compound	symmetry	case	theory	remark	result	experimental value
GeSb2Te4	R3m, #160	isolated sheet, 1L	HSE06 hybrid DFT	-	computed minimum direct band gap 0.734 eV	-
HfSnGeSi3N8	Pm, #6	-	DFT (PBE)	-	computed VBM–CBM gap 1.9 eV	-
FeB-type TiSi	Pnma, #62	-	rVV10	doubtful: it includes the strain energy of another functional's geometry	heat of formation -0.7 eV/atom	formation enthalpy = -159 kJ/mol, or -0.824 eV/atom
CdHgS2	R3m, #160	-	SevenNet-0 (machine-learned potential)	-	heat of formation -0.4 eV/atom	-